First-principles data

crystal	symmetry	case	method	remark	result
Mo	Im-3m	V on Mo's site at the top of the slip by 1/2[1-11] on (110)	PBEsol on r²SCAN geometries	not checked against measurements	segregation energy at the site closest to the fault plane (negative = bound) 0.083 eV; minimum segregation energy among sites near the fault, negative if attractive 0.016 eV
diamond-structure Si (Fd-3m) in which N replaces 1.85% of the atoms (N_N = 9.2×10²⁰ cm⁻³)	-	without spin-orbit coupling, r2SCAN cell size and shape kept as before doping, periodically spaced neutral dopants, local point group 3m	LAK on r²SCAN geometries	not checked against measurements; another form is close in energy, and other methods may prefer it	doping-induced conduction band edge shift ΔE$_{c}$ for the lowest split level (majority spin) -0.071 eV; percentage spectral weight in the lowest-lying majority-spin level of the split conduction band bottom 64 %; energy shift upon doping of the second-lowest majority-spin level of the split conduction band minimum 0.326 eV; spectral weight of the second-lowest level into which the conduction band edge splits (majority spin) 26 %
cubic Sc$_{2}$O$_{3}$	No. 206	nitrogen replacing oxygen neighboring a vacant oxygen site, charge -1, atom: O with 4 Sc at 2.06 to 2.17 Å, 2.8 Å from the defect	r²SCAN ΔSCF	such values missed their lab check	ΔE$_{B}$(O 1s) relative to the perfect crystal -0.39 eV; initial-state component of the oxygen 1s XPS chemical shift, referenced to the defect-free host -0.33 eV; final-state contribution to the O 1s core-level shift relative to the perfect crystal -0.06 eV
Σ7 (321)[-111] symmetric tilt grain boundary in fcc Al	-	-	r2SCAN	this method missed its lab check	grain boundary energy per unit area 0.642 J m-2; area-normalised excess volume 0.44 angstrom
aqueous-phase conversion of [TaO(OH)$_{4}$(H$_{2}$O)]⁻ to [TaF(OH)$_{5}$]⁻ by HF with release of H$_{2}$O	-	-	LC-ωPBE-D3(BJ)/SMD//B3LYP-D4 with no outer waters	not checked against measurements, and ωB97M-V/SMD's mean absolute error on binding constants is 8.1 log units	log K value for the reaction at 25 °C 12.7
one F atom replacing one O atom in a-InGaZnO$_{4}$ at a reduced density of 5.53 g/cm³	-	O position, pre-defect bond distances (Å): 1.82 (Zn), 1.90 (Ga), 2.21 (In), 2.49 (In)	DD-PBE0	a learned potential made the glass; not checked against measurements; one site in one model; includes a lasting rearrangement of the glass	(+/−) level's depth below the conduction band minimum 0.06 eV
GeO$_{2}$/Ge(110)	-	Ge atom (bonded to 4 Ge at 2.45 to 2.48 Å; 0.8 Å into the Ge from the interface) in a stack	PBEsol ΔSCF on HSE06 geometries	atoms' shifts narrowly missed their lab check; one small model of the interface	Ge 2p binding energy shift relative to the average inside the Ge layer 0.07 eV; initial-state ΔBE(Ge 2p) vs. mean line in the Ge interior -0.01 eV; screening contribution to the Ge 2p binding energy shift relative to the average in the interior of the Ge layer 0.08 eV
CH$_{3}$CH* fragmentation step giving CH$_{3}$* + CH* on a RhAl(110) slab with an Al/Rh mixed termination	-	-	optB88-vdW//rev-vdW-DF2	the same calculation in rev-vdW-DF2 missed its lab check	E$_{TS}$ − E$_{IS}$, with the adsorbed reactant as initial state 1.31 eV
H-passivated Si(100)-(2×1), each dimer atom bonded to one H	-	reaction Si-H* + SiMe3(OMe) → Si-SiMe3* + MeOH (ligand exchange on a hydrogen-ended surface), 1.18 nm² simulation cell	HSE06-D3(BJ)//r²SCAN+rVV10	not checked against measurements	activation barrier from the adsorbed state 1.85 eV; transition state energy with respect to the isolated reactants 1.40 eV; ΔE‡_rev (adsorbed products) 1.28 eV; overall energy barrier including desorption (largest rise from any state to a later one) 1.85 eV
amorphous mixed oxide of indium, gallium and zinc in the atomic proportions 1:3:2	-	Ga atom (with a share of the trapped electrons; neighbours O at 1.90, 1.91 and 1.96 Å; nearest metal Zn at 2.43 Å; 1.75 Å from the defect) at an O vacancy holding one H (charge -1; as H on metal; the missing O was bonded to 2 Ga and 1 Zn; nearest metals Zn at 1.2 Å, Ga at 1.8 Å, Ga at 2.2 Å, Zn at 3.1 Å and Zn at 3.6 Å)	r2SCAN	such values missed their lab check; a learned potential made the glass; metals trap two of the electrons, and in HSE06 such forms are almost never as stable as charge +1; includes a lasting rearrangement of the glass	⁷¹Ga C_Q -29.6 MHz; electric-field-gradient (EFG) asymmetry η 0.46
dried amorphous SiO2, with strained, exposed Si and 1.4 free OH per nm²	-	tricarbonyl(trimethylenemethane)ruthenium adsorbed on a full inhibitor layer of aniline (bound by aniline → C6H6N* + H*; 1.4 per nm²), less one molecule per cell,, 1.45 nm² cell	ωB97M-V//r²SCAN+rVV10	not checked against measurements; one patch of a glass that a learned potential made; the slab has a lower form	non-dissociative adsorption energy (negative if bound) -0.71 eV
an O vacancy in a stack of orthorhombic Hf0.5Zr0.5O2 between W(001) electrodes	-	4.0 Å from the electrode's outer plane at interface 2, in the orthorhombic Hf0.5Zr0.5O2, at a site bonded to 1 Hf + 2 Zr, 7.5×10¹³ per cm²	r2SCAN	one site in one model; only its sign was checked against measurements	change in the barrier to electrons at the gate electrode (positive when the effective work function goes up) -0.04 eV
electron-impact cracking of TaF$_{2}$Cl$_{3}$ gas to TaFCl$_{3}$⁺ + F + 2e⁻	-	-	PBE0-D3(BJ)//ωB97X-D3(BJ)	not checked against measurements	thermochemical threshold E$_{th}$(0 K) 12.67 eV
gas-phase dissociative electron attachment e⁻ + SiMeCl2 → SiMeCl + Cl⁻	-	-	r²SCAN-D4//ωB97X-D3(BJ)	not checked against measurements	thermochemical threshold E$_{th}$(0 K) 0.11 eV
MgO	-	vacant magnesium site, charge -1, spin 1/2, about C4v symmetry, nucleus: O with 6 Mg at 2.08 to 2.15 Å, 2.93 Å from the atom with the most spin, mean of 4 alike	r²SCAN on HSE06 geometries	HSE06, which gave the structure, may spread the hole too far; in a test radical the isotropic part was over 25% off the all-electron value	isotropic hyperfine interaction with the oxygen-17 nucleus -3.55 MHz; oxygen-17 anisotropic hyperfine constant b, defined by A∥ = a + 2b -5.49 MHz
amorphous Al$_{2}$O$_{3}$ surface at a coverage of 7.2 F atoms per nm²	-	C atom (bonded to 3 H, and to Al of the surface) of intact adsorbed AlMe3, coverage = 0.90/nm2	PBEsol ΔSCF on r²SCAN+rVV10 geometries	its lab check passed, but had no case like this; one small patch, and a learned potential made the glass; the surface is metastable, as it has a lower form; partly dissociated, with a bond stretched by over 18%; at best metastable, as a reacted form is lower; a bond of the surface opens	carbon 1s ionisation energy referred to the adsorbate-free surface's vacuum level after calibration against a single measured line 290.56 eV
gaseous Ga(acac)2⁻	-	singlet, rearranged, anion of: bis(acetylacetonato)gallium	ωB97X-D3(BJ)	-	Hirshfeld partial charge on gallium 0.08 e
protolytic elimination of HCl from SnCl$_{4}$ + HCOOH to form Sn(HCOO)Cl$_{3}$ in the gas phase	-	-	transition-state theory with Eckart tunneling on r²SCAN-D4//ωB97X-D3(BJ)	the same calculation in ωB97M-V missed its lab check on rates	log10 rate constant (cm3 molecule-1 s-1, 100 °C, high-P limit) -19.5; log10 rate constant (cm3 molecule-1 s-1, 200 °C, high-P limit) -18.4; log10 rate constant (cm3 molecule-1 s-1, 300 °C, high-P limit) -17.6; log10 rate constant (cm3 molecule-1 s-1, 400 °C, high-P limit) -17.0
clean C54-TiSi$_{2}$(001)	-	tetrakis(dimethylamido)molybdenum adsorbed, 1.57 nm² periodic slab model	r²SCAN+rVV10	the slab has a lower form	closest Mo···Si contact, Mo of the molecule to Si of the surface 2.52 angstrom; closest N···Ti contact, N of the molecule to Ti of the surface 2.12 angstrom; closest C···Ti contact, C of the molecule to Ti of the surface 2.65 angstrom; relative lengthening of the molecule's most elongated Mo-N bond upon adsorption 18 %; net Bader charge of the adsorbed molecule -0.88 e
OH-terminated amorphous HfO$_{2}$ (6.7 OH nm⁻²)	-	C atom (bonded to H, 2 C and Hf; one of 5 alike) of intact adsorbed HfCp(NMe2)3, coverage = 0.84/nm2	r²SCAN ΔSCF on r²SCAN+rVV10 geometries	not checked against measurements; one small patch, and a learned potential made the glass; at best metastable, as a reacted form is lower; a bond of the surface opens	C 1s core-level shift with respect to C bound to H, 2 C and Hf in gas-phase CpHf(NMe2)3 -0.70 eV; initial-state part of the C 1s shift (relative to C bonded to H, 2 C and Hf in gaseous HfCp(NMe2)3) 0.06 eV; final-state (screening) part of the C 1s shift (relative to C bonded to H, 2 C and Hf in gaseous HfCp(NMe2)3) -0.76 eV
the gas-phase reaction ZnMePh → ZnMe + Ph	-	-	a collision-limit estimate on CCSD(T)//PBE0-D3(BJ)	not checked against measurements	log10(k∞,max/s⁻¹) at 200 °C -21.2; log10(k∞,max/s⁻¹) at 300 °C -14.2; log10(k∞,max/s⁻¹) at 400 °C -9.3
AlAs	-	zinc interstitial, in the q = +2 charge state	r2SCAN	-	isotropic on-site force constant of Zn 5.3 eV/Å²
tetragonal SrTiO$_{3}$	-	vacant titanium site, charge -1, spin 1/2, about C1 symmetry, nucleus: O with 1 O at 1.32 Å, 1 Ti at 2.39 Å and 4 Sr at 2.74 to 2.84 Å, 1.32 Å from the atom with the most spin	DD-PBE0 on HSE06 geometries	this charge is never the stable one; the state is in doubt; some of the distortion may be the host's own; the sign means little, as η is near 1	e²qQ/h for ¹⁷O 14.5 MHz
vacuum-separated ZrO$_{2}$ (001) slab containing 6 cation planes and constructed from the antipolar orthorhombic structure (space group Pbca)	-	10.1 × 5.3 × 5.1 Å cell setting, -3% equibiaxial strain, adsorbate-free	one-shot HSE06 on r²SCAN+rVV10 orbitals and geometries	this method missed its lab check; the k-mesh can miss a band edge	ionization energy from the bulk VBM averaged over both surfaces 7.85 eV